First-principles data

AlF3 (Pm-3m), +1% biaxial strain in the (001) plane by LDA => CBM effective mass 0.55 mₑ
Ge2AlTaO6 (Fm-3m) by PBEsol => CBM effective mass 0.27 mₑ
CTiO₄ (F-43m, no. 216) by r2SCAN => CBM effective mass 2.63 mₑ
Sb₂Se₃ (Pnma, no. 62) by PBE+D3(BJ) (remark: doubtful) => CBM effective mass 0.17 mₑ [measured: electron mass 2.2 m_e]
Ga2Al2PSb3 (P-4m2) by PBE => CBM effective mass 0.17 mₑ
pyrite-type MgTe₂ (Pa-3, no. 205), under biaxial strain of +3% in the (111) plane by PBE+D3 (remark: doubtful) => CBM effective mass 0.50 mₑ
lithiophilite (LiMnPO₄) by PBEsol (remark: not the ground state; doubtful) => CBM effective mass 5.07 mₑ
ZrTi₅N₄O₆ (Cm, no. 8), under biaxial strain of -0.5% in the (001) plane by PBE => CBM effective mass 1.21 mₑ
Ta₃SbO₁₀ (Pm, no. 6) by TPSS (remark: doubtful) => CBM effective mass 1.24 mₑ
TaSbO₅ (I4mm, no. 107) by PBEsol => CBM effective mass 0.92 mₑ
ZrTi₃O₈ (P2/m, no. 10), (100) in-plane biaxial strain of +3%, no out-of-plane cell relaxation by PBE (remark: doubtful) => CBM effective mass 1.07 mₑ
Al4PAsSb2 (R3m) by PBEsol (remark: doubtful) => CBM effective mass 0.16 mₑ
Sb₂SeTe₂, 2D sheet, +1.5% in-plane biaxial strain by PBE => CBM effective mass 0.10 mₑ
CdSnO2 (P4/nmm), at 0.5 GPa by r²SCAN+D3(BJ) => CBM effective mass 0.47 mₑ
2H-SiC, +2.25% [1-100]/[0001] shear strain by GFN1-xTB (tight binding) => CBM effective mass 0.55 mₑ [measured: unstrained SiC (α, P63mc): electron mass 0.6 m_e (averaged effective mass)]
Pb₃ZrTi₂O₉ (Pmm2, no. 25) by PBEsol (remark: doubtful) => CBM effective mass 1.07 mₑ
Pb2SnI6 (P-3m1) by rVV10 => CBM effective mass 0.31 mₑ
HfTiS₄, 2D sheet by PBEsol (remark: doubtful) => CBM effective mass 0.44 mₑ
Cu₄In₃GaO₈ (P2/m, no. 10) by PBEsol => CBM effective mass 0.47 mₑ
InAlP₂ (F-43m, no. 216) by PBEsol => CBM effective mass 0.27 mₑ
SnSiC2 (P3m1) by GLLB-SC => CBM effective mass 0.42 mₑ
Ba3Ti2SnO9 (Pmm2) by vdW-DF2 => CBM effective mass 0.64 mₑ
beta-Si3N4 (P63/m), at 10 GPa by PBEsol => CBM effective mass 0.49 mₑ [measured: Si3N4 (amorphous): electron mass 0.5 m_e (film, approximate value)]
AlBN₂ (R3m, no. 160), (0001) in-plane biaxial strain of +2%, no out-of-plane cell relaxation by TPSS => CBM effective mass 0.41 mₑ
wurtzite CdTe by revPBE => CBM effective mass 0.06 mₑ [measured: CdTe (zincblende, F-43m): electron mass 0.1 m_e (300 K)]
Y₂GaN₃ (Cm, no. 8) by TPSS => CBM effective mass 0.24 mₑ
ScN (P63/mmc) by GLLB-SC => CBM effective mass 0.45 mₑ
InGaSeTe, 2D sheet by PBEsol => CBM effective mass 0.14 mₑ
ZrHf3O8 (P2/m), on the lattice of ZrTi3O8 by PBE (remark: doubtful) => CBM effective mass 0.80 mₑ
demicheleite-(Br) (BiSBr) (Pnma, no. 62), under biaxial strain of +1% in the (010) plane by r²SCAN+D4 => CBM effective mass 0.42 mₑ
Mg3ZnCd2S3Se3 (Cm), -1.5% uniaxial strain along [010] by r2SCAN => CBM effective mass 0.20 mₑ
Zr₃N₄ (Fd-3m, no. 227) by PBE => CBM effective mass 0.26 mₑ